Formula  Symmetry  Functional  Remark  Energy of mixing from InAlN2 and InGaN2 in the P3m1 structure [meV/atom]
In3Al2GaN6  P31m  LAK  doubtful: it includes the strain energy of another functional's geometry  -2.400